Computed values

| crystal | space group | theory | result |
|---|---|---|---|
| rhombohedral Ca3Ni7Si2 | R-3m | PBEsol | elastic constant C33 214.8 GPa; elastic constant C44 53.87 GPa; Poisson's ratio (Hill average) 0.291; longitudinal speed of sound in a polycrystal 5.708 km/s; transverse speed of sound in a polycrystal 3.098 km/s; elastic Debye temperature 423.8 K |
| Zr4AuGa | P4/mcc | PBEsol | elastic constant C33 184.6 GPa; elastic constant C44 54.39 GPa; Poisson's ratio (Hill average) 0.361; longitudinal speed of sound in a polycrystal 4.502 km/s; transverse speed of sound in a polycrystal 2.100 km/s; elastic Debye temperature 258.8 K |
| tetragonal HfAsP | P4/nmm | PBEsol | elastic constant C33 274.7 GPa; elastic constant C44 37.06 GPa; Poisson's ratio (Hill average) 0.303; longitudinal speed of sound in a polycrystal 4.785 km/s; transverse speed of sound in a polycrystal 2.543 km/s; elastic Debye temperature 329.3 K |
| trigonal Sb4Te3SeBr4 | P3m1 | r2SCAN+D3(BJ) | elastic constant C33 26.47 GPa; elastic constant C44 9.89 GPa; energy of mixing from SbTeBr and SbSeBr in the P3m1 structure 3.050 meV/atom; Poisson's ratio (Hill average) 0.258 |
| tetragonal LaNiRuGe2 | I-4m2 | PBEsol | elastic constant C33 157.7 GPa; elastic constant C44 82.38 GPa; Poisson's ratio (Hill average) 0.275; longitudinal speed of sound in a polycrystal 5.051 km/s; transverse speed of sound in a polycrystal 2.816 km/s; elastic Debye temperature 358.8 K |
| Zr2Nb2CN | P4mm | HSE12+SOC | elastic constant C33 326.2 GPa; elastic constant C44 82.43 GPa; Poisson's ratio (Hill average) 0.286 |
| trigonal Ta3Cu2Al3 | P3m1 | PBEsol | elastic constant C33 276.8 GPa; elastic constant C44 47.22 GPa; Poisson's ratio (Hill average) 0.319; longitudinal speed of sound in a polycrystal 4.659 km/s; transverse speed of sound in a polycrystal 2.402 km/s; elastic Debye temperature 316.4 K |
| Mg2PtSn | P4/mmm | PBEsol | elastic constant C33 84.30 GPa; elastic constant C44 15.82 GPa; Poisson's ratio (Hill average) 0.379; longitudinal speed of sound in a polycrystal 3.496 km/s; transverse speed of sound in a polycrystal 1.542 km/s; elastic Debye temperature 194.1 K |
| rhombohedral K3InF4 | R3m | PBEsol | elastic constant C33 42.70 GPa; elastic constant C44 12.39 GPa; highest zone-centre vibration of the computed cell 248.7 cm⁻¹; Poisson's ratio (Hill average) 0.322; longitudinal speed of sound in a polycrystal 3.598 km/s; transverse speed of sound in a polycrystal 1.845 km/s |
| tetragonal Ta3In | P4/mmm | PBEsol | elastic constant C33 219.8 GPa; elastic constant C44 102.6 GPa; Poisson's ratio (Hill average) 0.293; longitudinal speed of sound in a polycrystal 4.328 km/s; transverse speed of sound in a polycrystal 2.343 km/s; elastic Debye temperature 295.1 K |
| tetragonal WPd9Zn2 | P4/mmm | PBEsol | elastic constant C33 247.4 GPa; elastic constant C44 100.8 GPa; Poisson's ratio (Hill average) 0.334 |
| tetragonal ordered Sr0.5Ca0.5RhGe | P4mm | PBEsol | elastic constant C33 39.09 GPa; elastic constant C44 33.93 GPa; Poisson's ratio (Hill average) 0.224 |
| tetragonal ordered ZnSe0.5S0.25Te0.25 | I-42m | r2SCAN | elastic constant C33 90.04 GPa; elastic constant C44 42.65 GPa; highest zone-centre vibration of the computed cell 294.6 cm⁻¹; Poisson's ratio (Hill average) 0.294; longitudinal speed of sound in a polycrystal 4.496 km/s; transverse speed of sound in a polycrystal 2.428 km/s |
| Hf2Au2In | P42/mnm | PBEsol | elastic constant C33 241.2 GPa; elastic constant C44 73.87 GPa; Poisson's ratio (Hill average) 0.312; longitudinal speed of sound in a polycrystal 3.974 km/s; transverse speed of sound in a polycrystal 2.079 km/s; elastic Debye temperature 257.2 K |
| LaGaAl3 | I4mm | PBEsol | elastic constant C33 122.1 GPa; elastic constant C44 35.42 GPa; Poisson's ratio (Hill average) 0.308; longitudinal speed of sound in a polycrystal 5.064 km/s; transverse speed of sound in a polycrystal 2.666 km/s; elastic Debye temperature 325.6 K |
| tetragonal La2Rh3CuGa4 | P-4m2 | PBEsol | elastic constant C33 154.3 GPa; elastic constant C44 26.50 GPa; Poisson's ratio (Hill average) 0.450 |
| tetragonal LaNi4In6 | I-42m | PBEsol | elastic constant C33 181.4 GPa; elastic constant C44 54.43 GPa; Poisson's ratio (Hill average) 0.263; longitudinal speed of sound in a polycrystal 4.517 km/s; transverse speed of sound in a polycrystal 2.562 km/s; elastic Debye temperature 317.1 K |
| trigonal ordered In0.25Al0.75P0.5Sb0.5 | P3m1 | PBEsol | elastic constant C33 129.1 GPa; elastic constant C44 25.33 GPa; Poisson's ratio (Hill average) 0.283; Vickers hardness (empirical estimate) 4.774 GPa; longitudinal speed of sound in a polycrystal 5.096 km/s; transverse speed of sound in a polycrystal 2.803 km/s |
| tetragonal Ti8GaC4 | I4/m | PBEsol | elastic constant C33 341.9 GPa; elastic constant C44 104.7 GPa; Poisson's ratio (Hill average) 0.304 |
| trigonal Mg2Pd3Sb | P-3m1 | PBEsol | elastic constant C33 203.3 GPa; elastic constant C44 30.21 GPa; Poisson's ratio (Hill average) 0.360; longitudinal speed of sound in a polycrystal 4.444 km/s; transverse speed of sound in a polycrystal 2.075 km/s; elastic Debye temperature 274.1 K |
| tetragonal Zr5Ga3 | I4/mcm | PBEsol | elastic constant C33 183.2 GPa; elastic constant C44 36.70 GPa; Poisson's ratio (Hill average) 0.302; longitudinal speed of sound in a polycrystal 5.145 km/s; transverse speed of sound in a polycrystal 2.738 km/s; elastic Debye temperature 339.2 K |
| Hf2C | P-3m1 | PBEsol | elastic constant C33 273.3 GPa; elastic constant C44 32.48 GPa; Poisson's ratio (Hill average) 0.290; longitudinal speed of sound in a polycrystal 4.294 km/s; transverse speed of sound in a polycrystal 2.335 km/s; elastic Debye temperature 307.3 K |
| tetragonal LaAg4Al2 | I4/mmm | PBEsol | elastic constant C33 192.8 GPa; elastic constant C44 32.80 GPa; Poisson's ratio (Hill average) 0.337; longitudinal speed of sound in a polycrystal 4.308 km/s; transverse speed of sound in a polycrystal 2.136 km/s; elastic Debye temperature 268.7 K |